* Be2C3 (Pnnm, No. 58): DD-RSH-CAM+SOC calculated band gap Eg 2.06 eV
* Cs2SnBr4I2 (I4/mmm): DFT-PBEsol average volume per atom 37.9 Å^3/atom
* NiMgZn5 (P4/mmm, No. 123): DFT-PBEsol average volume per atom 15.0 Å^3/atom
* Ir2CuTa (Fm-3m, No. 225): PET-OMat-S (machine-learned potential) min. optical phonon freq. at Γ (imag. as negative) 145.9 cm^-1
* BaSrHgAs2 (Cmc21, No. 36): MS-B86bl electron effective mass 0.11 mₑ
* Y2AuPd (Fm-3m, No. 225): MS2 calculated band gap Eg 0.00 eV
* CaRuCdH6 (Cm): DD-PBE0 calculated smallest direct gap 4.232 eV
* Ta2WTi2C5 (P3m1, No. 156): PET-OMat-S (machine-learned potential) (remark: doubtful: the cell is unstable against strain in DFT) bulk modulus 263 GPa
* Cs4SnPb3Sb4 (P3m1, No. 156): PET-MAD-S 1.6 (machine-learned potential) bulk modulus 20 GPa
* HgCd3S4 (R3m, No. 160), keeping the HgZn3S4 lattice: DFT-PBEsol min. optical phonon freq. at Γ (imag. as negative) -37.42 cm^-1
* TaVCo2Sb2 (P-4m2): DFT-PBEsol (remark: without LO-TO splitting) highest-frequency Γ mode without LO–TO splitting 263 cm^-1
* InGaAl3P5 (Imm2), +1% biaxial strain in the (001) plane, other dimensions held: DFT-PBEsol strain energy Es 2.404 meV/atom, average of the two in-plane principal stresses (tension taken as positive) 1.771 GPa
* In5NP2As2 (R3m), -2.4% biaxial strain in the (0001) plane, other dimensions held: DFT-r2SCAN average distance from each atom to its closest neighbor 2.428 Å, minimum distance from As to its nearest neighbors 2.546 Å, maximum first-shell As–neighbour separation r_max 2.596 Å
* MgHgZn3Se5 (R3m): DFT-r2SCAN calculated smallest direct gap 0.837 eV
* Ti2WIn (P4/mmm, No. 123), under uniaxial strain of +3% in the [110] direction: DFT-r2SCAN strain averaged over the two transverse directions -0.845 %
* Au2In2PbSb (R3m): DFT-r2SCAN formation enthalpy -0.14 eV/atom